{"formula": "SnSbTe3", "sg": "P21/m", "xc": "r²SCAN+rVV10", "states at the Fermi level [per eV per atom]": 0.47}
{"formula": "CrPd6Cu", "sg": "P4/mmm", "xc": "r²SCAN", "states at the Fermi level [per eV per atom]": 1.24}
{"formula": "In4GaSn", "sg": "C2/m", "xc": "r²SCAN", "states at the Fermi level [per eV per atom]": 0.42}
{"formula": "Ba2Pd4InGe", "sg": "P-3m1", "xc": "r²SCAN", "states at the Fermi level [per eV per atom]": 0.51}
{"formula": "ScNi6Ge4", "sg": "P-6m2", "xc": "r²SCAN", "states at the Fermi level [per eV per atom]": 0.53}
{"formula": "ScZrGe4", "sg": "Amm2", "xc": "r²SCAN", "states at the Fermi level [per eV per atom]": 0.27}
{"formula": "Sc4RhPt2", "sg": "R-3m", "xc": "r²SCAN", "states at the Fermi level [per eV per atom]": 0.37}
{"formula": "Ba2LuCmO6", "sg": "Fm-3m", "xc": "r²SCAN", "states at the Fermi level [per eV per atom]": 0.31}
{"formula": "Ti5Ga2As2", "sg": "Cmce", "xc": "r²SCAN", "states at the Fermi level [per eV per atom]": 0.61}
{"formula": "NbW4Mo5", "sg": "P4/mmm", "xc": "r²SCAN", "states at the Fermi level [per eV per atom]": 0.51}
{"formula": "Ti2AuIn", "sg": "P4/mmm", "xc": "r²SCAN", "states at the Fermi level [per eV per atom]": 0.55}
{"formula": "HfNi2Pd", "sg": "P4/mmm", "xc": "r²SCAN", "states at the Fermi level [per eV per atom]": 0.22}
{"formula": "Y4As3S", "sg": "I4/mmm", "xc": "r²SCAN", "states at the Fermi level [per eV per atom]": 0.21}
{"formula": "La2Zn3GaGe4", "sg": "P-4m2", "xc": "r²SCAN", "states at the Fermi level [per eV per atom]": 0.30}
{"formula": "La3Ni2Ga2", "sg": "Pbcm", "xc": "r²SCAN", "states at the Fermi level [per eV per atom]": 0.66}
{"formula": "KPdPu2Se4", "sg": "Cmcm", "xc": "r²SCAN+rVV10", "states at the Fermi level [per eV per atom]": 0.52}
{"formula": "FrGaP", "sg": "Immm", "xc": "r²SCAN+rVV10", "states at the Fermi level [per eV per atom]": 0.26}
{"formula": "Hf2NbFe5B2", "sg": "P4/mbm", "xc": "r²SCAN", "states at the Fermi level [per eV per atom]": 0.19}
{"formula": "YbPdIn2", "sg": "Cmcm", "xc": "r²SCAN", "states at the Fermi level [per eV per atom]": 0.73}
{"formula": "ordered TaGa0.5Al0.5", "sg": "Cmcm", "xc": "r²SCAN", "states at the Fermi level [per eV per atom]": 0.43}
{"formula": "ScNi5", "sg": "P6/mmm", "xc": "r²SCAN", "states at the Fermi level [per eV per atom]": 0.71}
{"formula": "FeNi3Pt", "sg": "P-1", "xc": "r²SCAN", "states at the Fermi level [per eV per atom]": 0.83}
{"formula": "La2Zn2Sn", "sg": "Cmmm", "xc": "r²SCAN", "states at the Fermi level [per eV per atom]": 0.71}
{"formula": "Sc4AsP2", "sg": "Cmcm", "xc": "r²SCAN", "states at the Fermi level [per eV per atom]": 0.47}
{"formula": "NiPd2B", "sg": "Pmma", "xc": "r²SCAN", "states at the Fermi level [per eV per atom]": 0.44}
{"formula": "SrPd6As4", "sg": "P-6m2", "xc": "r²SCAN", "states at the Fermi level [per eV per atom]": 0.53}
{"formula": "Y7Zn2Te2", "sg": "Imm2", "xc": "r²SCAN", "states at the Fermi level [per eV per atom]": 0.68}
{"formula": "Y2MgIn3", "sg": "Fmmm", "xc": "r²SCAN", "states at the Fermi level [per eV per atom]": 0.49}
{"formula": "Sc2Ga3Al", "sg": "Fmmm", "xc": "r²SCAN", "states at the Fermi level [per eV per atom]": 0.36}
{"formula": "Nb12ZnIn3", "sg": "Pmmm", "xc": "r²SCAN", "states at the Fermi level [per eV per atom]": 1.28}
{"formula": "BaCa3Ag2", "sg": "C2/m", "xc": "r²SCAN", "states at the Fermi level [per eV per atom]": 0.75}
{"formula": "RuPt", "sg": "P4/nmm", "xc": "r²SCAN", "states at the Fermi level [per eV per atom]": 0.84}